Simulation summary

With Meep, on r2SCAN with the gap of HSE06, we obtain for tetragonal TaInSr2O6 (No. 87) a flat-lens zone efficiency η under 633 nm illumination of 25.1 %.